- interstitial C atom close to the interface between SiO$_2$ and 4H-SiC(1$\bar{1}$00), located 1.2 Å inside the amorphous SiO$_2$ layer from interface 2, coordinated by 1 C + 3 Si at charge +2 and by 4 Si at charge -2: TASK (remark: one site in one model; one charge is only metastable; includes a wider rearrangement of the stack; its rebonding leaves an atom further out short of a bond; the defect moves or rebonds away from this site; its depth differs with its charge; the same calculation in HSE06 missed its lab check) E$_t$ − E$_v$ (+2/+1), 4H-SiC -0.39 eV